compound  system  functional  remark  ground-state Bader charge of Hf [e]  Bader charge on core-ionised Hf, counting the hole's positive charge [e]
amorphous HfO2 with 6.7 OH per nm²  surface Hf atom (bonded to 6 O and H; 3.3 Å below the adsorbate-free surface's top heavy atom) beside intact adsorbed SiH3(NiPr2), coverage 0.84 per nm²  r²SCAN on r²SCAN+rVV10 geometries  one small patch, and a learned potential made the glass  2.59  2.72